Simulation summary

When Li6PaO6 in R-3m is calculated with DFT (r2SCAN), the unscreened Drude plasma energy is 1.37 eV, the minimum unscreened ħω_p over polarizations is 1.25 eV, the energy of the lowest plasmon mode is 22.87 eV, the absorptance averaged over the solar spectrum in the opaque limit is 87 %, the fraction of daylight transmitted by a 10-nm-thick film is 91 % and the width of the hyperbolic frequency range is 0.00 eV.